DFT results

r²SCAN predicts that the substitutional Cu-S pair (both on Ru sites) in ruthenium (space group P6_3/mmc) (96-site supercell, pair separation 2.36 Å, lattice-site separation 2.71 Å, 4 common host neighbors) has a nearest S–Ru separation of 2.39 Å and an off-center displacement of S of 0.52 Å.